Calculated properties

Task: estimate the r²SCAN + T-matrix and Boltzmann transport result for Be on C's site in 4H-SiC (space group P63mc) (4H polytype, quasi-cubic (k) C site, charge +4, Be relaxed off the site, like an interstitial beside a vacancy, no free-carrier scattering, averaged over directions) (remark: this method missed its lab check on dopants that give free carriers; the defect's scattering is probably a little low; rough, as it's largely extrapolated to long waves).
Answer: lattice thermal conductivity at 300 K (1e21 defects/cm³) 85.4 W/(m K)